Calculated properties

Compound	Symmetry	Case	Functional	Remark	Result
HfO2	Pca21	B on O's site, on the 4a site with 3 Hf + 1 O neighbours at a mean 2.21 Å, in the growth that favours it most, with chemical potentials relative to the elements of -1.57 eV for B and -5.64 eV for O	r2SCAN with HSE06 band edges	an unsure finite-size correction; not checked against measurements	defect formation energy ΔHD,q (q = +5, EF = EV) -12.87 eV; formation energy for EF in the middle of the band gap 2.34 eV
CH3 adsorbed on Co/Si-terminated CoSi2(110)	-	surface cell area 1.21 nm²	rev-vdW-DF2	not checked against measurements; the surface itself rearranges; at best metastable in rev-vdW-DF2; a forced packing, past saturation	average E_ads at 14.0 adsorbates/nm², negative for exothermic adsorption -1.16 eV